* Al self-diffusion along the Σ19 (331)[1-10] symmetric tilt grain boundary in fcc Al: GGA-PBEsol (remark: the same calculation in r2SCAN missed its lab check; may depend on the cell's width) Q along [11-6] (formation + migration) 0.93 eV, activation energy in the easiest direction minus the bulk value -0.73 eV
* Ni migration along the Σ5 (210)[001] symmetric tilt grain boundary in fcc Ag: GGA-PBEsol (remark: the same calculation in r2SCAN missed its lab check; may depend on the cell's width) Q along [001] (formation + migration) 0.98 eV, Q along [1-20] (formation + migration) 1.09 eV, activation energy in the easiest direction minus the bulk value -1.02 eV, Q_gb,min − Q_bulk + E_seg -1.31 eV
* Ag diffusion along the Σ7 (321)[-111] symmetric tilt grain boundary in fcc Au: GGA-PBEsol (remark: the same calculation in r2SCAN missed its lab check) Q along [-111] (formation + migration) 0.93 eV, Q along [1-45] (formation + migration) 1.01 eV
* O diffusion along the Σ13 (31-40)[0001] symmetric tilt grain boundary in hcp Ru: r²SCAN (remark: this method missed its lab check) Q along [0001] (formation + migration) 0.83 eV, Q along [5-720] (formation + migration) 1.67 eV, activation energy in the easiest direction minus the bulk value -0.31 eV, Q_gb,min − Q_bulk + E_seg -2.15 eV
* H diffusion along the Σ9 (114)[1-10] symmetric tilt grain boundary in bcc Mo: r²SCAN (remark: this method missed its lab check) Q along [1-10] (formation + migration) 0.27 eV, Q along [22-1] (formation + migration) 0.99 eV, activation energy in the easiest direction minus the bulk value 0.10 eV, Q_gb,min − Q_bulk + E_seg -0.79 eV
* self-diffusion of Cu along the fcc Cu Σ5 (310)[001] symmetric tilt grain boundary: RPBE (remark: the same calculation in r2SCAN missed its lab check) Q along [001] (formation + migration) 0.54 eV, Q along [1-30] (formation + migration) 0.88 eV, activation energy in the easiest direction minus the bulk value -1.15 eV
* grain boundary diffusion of H along the Σ7 (321)[-111] symmetric tilt boundary in fcc Rh: GGA-PBEsol (remark: the same calculation in r2SCAN missed its lab check) Q along [-111] (formation + migration) 0.18 eV, Q along [1-45] (formation + migration) 0.30 eV, activation energy in the easiest direction minus the bulk value -0.31 eV, Q_gb,min − Q_bulk + E_seg -0.56 eV
* Rh self-diffusion along the coincidence interface of Rh(111) with β-Si3N4(0001), commensurate 25:3 interface supercell, rotated 30°, Si3N4 strained 2%/2%: RPBE (remark: the same calculation in r2SCAN missed its lab check; an idealized interface) Q along [-101] (formation + migration) 1.80 eV, Q along [1-21] (formation + migration) 1.80 eV, activation energy in the easiest direction minus the bulk value -1.64 eV
* Ir self-diffusion along the coherent interface of Ir(111) with Ru(0001), CSL-type match of 1:1 surface cells, in-plane rotation 0°, Ru strain 0.5% and 0.5%: RPBE (remark: the same calculation in r2SCAN missed its lab check; an idealized interface) Q along [-101] (formation + migration) 4.02 eV, Q along [1-21] (formation + migration) 4.02 eV
* W self-diffusion along the Σ13 (431)[-111] symmetric tilt grain boundary in bcc W: RPBE (remark: the same calculation in r2SCAN missed its lab check) Q along [-111] (formation + migration) 3.00 eV, Q along [2-57] (formation + migration) 3.00 eV, activation energy in the easiest direction minus the bulk value -1.87 eV
* diffusion of Cl along the coincidence interface between Cu(111) and N-terminated TiN(111), commensurate 4:3 interface supercell, rotated 30°, TiN strained -2.4%/-2.4%: RPBE (remark: the same calculation in r2SCAN missed its lab check; an idealized interface) Q along [-101] (formation + migration) 0.69 eV, Q along [1-21] (formation + migration) 0.69 eV, activation energy in the easiest direction minus the bulk value -0.56 eV, Q_gb,min − Q_bulk + E_seg -1.38 eV